DFT results

Compound & Symmetry & System & experimental value & Method & Remark & Electron affinity χ [eV] \\
\hline
orthorhombic tridymite (silicon dioxide) & C222$_1$ & (1 1 0) facet, 13.2-Å-thick slab & SiO2 (amorphous): electron affinity = 0.9 eV (300 K, approximate) & HSE06 hybrid DFT & - & 4.4 \\
(11-20) hexagonal indium(III) nitride surface & - & 7.2-Å-thick slab & InN (P63mc): electron affinity = 5.8 eV & GGA-PBE & - & 4.8 \\
zinc(II) selenide (ZnSe) & - & slab model of the (10-10) surface, approximately 14 Å thick, with S on the outermost Se sites & - & GGA-PBE & - & 4.0 \\
In$_3$GaSe$_3$S & Pm & nanosheet, thickness of 2 layers & - & r2SCAN+D3(BJ) & doubtful & 4.4 \\